DFT results

WTeSe [C2/m]; r²SCAN+rVV10; W-projected mean phonon frequency: 155 cm-1; Te-projected mean phonon frequency: 128 cm-1; Se-projected mean phonon frequency: 189 cm-1
Al2SbP [P-4m2, No. 115]; r²SCAN+rVV10; Al-projected mean phonon frequency: 292 cm-1; Sb-projected mean phonon frequency: 129 cm-1; P-projected mean phonon frequency: 278 cm-1
lithium zinc phosphate [Pna21, No. 33]; r2SCAN; Li-projected mean phonon frequency: 408 cm-1; Zn-projected mean phonon frequency: 185 cm-1; P-projected mean phonon frequency: 644 cm-1; O-projected mean phonon frequency: 519 cm-1
2H-cuprous chromite; r²SCAN+U; Cu-projected mean phonon frequency: 165 cm-1; Cr-projected mean phonon frequency: 319 cm-1; O-projected mean phonon frequency: 513 cm-1